crystal	symmetry	theory	result
Zr$_{2}$S(100) surface	Pnnm, no. 58	the study of adsorption in HSE06 (starting from r2SCAN's structures)	adsorption energy of H by HSE06 -1.50 eV
NiTi2O5	Cmcm	r2SCAN+U	computed band gap 2.52 eV
Ti$_{4}$CN	P2$_{1}$/c, no. 14	DFT-r2SCAN	formation energy -1.11 eV/atom
Bi2SnSe4	R-3m	HSE06+D3	computed least direct gap 0.52 eV; computed band gap with spin-orbit coupling 0.07 eV; density 7.49 g/cm³; energy above competing phases 10 meV/atom
Al$_{2}$Zr$_{9}$Sc(201) surface	P4/mmm, no. 123	DFT-r2SCAN	surface energy 1.73 J/m2
GaZn$_{3}$AgS$_{5}$	P1, no. 1	DFT-r2SCAN	formation energy -0.83 eV/atom
CuCo$_{2}$Ge$_{2}$(010) surface	Pmma, no. 51	DFT-r2SCAN	surface energy 1.47 J/m2
InYEu(10$\bar{1}$2) surface	P6$_{3}$/mmc, no. 194	DFT-r2SCAN	surface energy 0.86 J/m2
CuCaGe	P$\bar{6}$m2, no. 187	DFT-r2SCAN	formation energy -0.49 eV/atom
ZnCa$_{5}$O$_{6}$	C2, no. 5	r2SCAN+rVV10	formation energy -2.96 eV/atom
xenotime-type ScAsO$_{4}$(100) surface	-	DFT-r2SCAN	semilocal electron affinity 3.60 eV; semilocal ionisation energy 8.38 eV
PtTi$_{2}$N	Cmcm, no. 63	r2SCAN, at 300 K with vibrations	volume at 300 K with vibrations by r2SCAN 12.75 Å³ per atom